First-principles data

- reaction MoOCl4(g) + 3 H2(g) → Mo(s) + 4 HCl(g) + H2O(g): ωB97M(2) with measured sublimation enthalpies (remark: the same calculation in ωB97M-V missed its lab check) change in enthalpy on reaction, ΔH, at 298 K -0.41 eV
- reaction Rh(cod)Cp(g) + 26 HCOOH(g) → Rh(s) + 39 CO(g) + 43/2 H2(g) + 13 H2O(g), cod: 1,5-cyclooctadiene: CCSD(T) with measured sublimation enthalpies change in enthalpy on reaction, ΔH, at 298 K 21.42 eV
- reaction Ir(MeCp)(chd)(g) → Ir(s) + chd(g) + cyclo[C(CH2)CHCHCHCH](g) + 1/2 H2(g), chd: 1,3-cyclohexadiene: CCSD(T) with measured sublimation enthalpies change in enthalpy on reaction, ΔH, at 298 K 1.29 eV
- reaction Ru(MeCp)2(g) + 17/2 CH3OH(g) → Ru(s) + 17/2 CO(g) + 12 CH4(g): ωB97M(2) with measured sublimation enthalpies (remark: the same calculation in ωB97M-V missed its lab check) change in enthalpy on reaction, ΔH, at 298 K -2.63 eV